Computed values

r²SCAN gives La2Co2Si3Ge3 in #25 (1 + 1 superlattice) a nearest-neighbor distance averaged over Ge atoms of 2.322 Å.